Simulation summary

rutile titanium dioxide (space group P4₂/mnm), Mg_Ti-V_O associate, charge -1, spin 1/2, about C1 symmetry, nucleus: Ti with 6 O at 1.88 to 2.02 Å, 2.93 Å from the atom with the most spin
functional: HSE
remark: not checked against measurements
quadrupole coupling constant eQV_zz/h for titanium-47: 14.3 MHz
EFG asymmetry (Vxx − Vyy)/Vzz: 0.37